Simulation summary

Within HSE06 ΔSCF on r2SCAN geometries, the Mg-Zr pair (MgHf–ZrHf) in m-HfO2 (charge 0, atom: Mg with 7 O at 2.03 to 2.33 Å, part of the defect) (remark: such values missed their lab check, which had only other elements; the frozen core may make Mg's shifts 10 to 20% too large) is found to have a Mg 2p core-level binding energy shift relative to substitutional Mg on the Hf site in charge state -2 of 0.64 eV.